The (100) surface of La3GaN (Imma) was studied in r²SCAN, where its specific surface energy equals 0.91 J m⁻². Sr₃As₄Te₃ (P2/c) was studied in HSE, where its computed electronic band gap equals 0.83 eV. the ScHfFe₄ (0001) surface (P6₃mc) was studied in r²SCAN, where its specific surface energy equals 2.23 J m⁻². the NaLaSb₂O₇ (031) surface (Imma) was studied in r²SCAN, where its specific surface energy equals 1.42 J m⁻². gallium telluride (GaTe) (R3m) was studied in r2SCAN+rVV10, where its theoretical density equals 5.40 g/cm^3, its E_compound − E_competing phases equals -83 meV per atom and its atomization energy per atom equals 3.18 eV per atom. Measurements on GaTe (monoclinic, C2/m) find a density of 5.44 g/cm³. Ba₃Fe₂TiO₈ (P4/mmm) was studied in r2SCAN+U, where its bulk modulus B equals 140 GPa. Within r²SCAN, MgSc2Te4 (R-3m) is found to have an ε_elec from r2SCAN of 9.42. the W₇S₃₀ (001) surface (P1) (against: water) was studied in r2SCAN+rVV10, where its semilocal ionisation potential IP = E_vac − EV equals 5.79 eV and its depth of the conduction band minimum below the vacuum level in semilocal DFT equals 3.77 eV.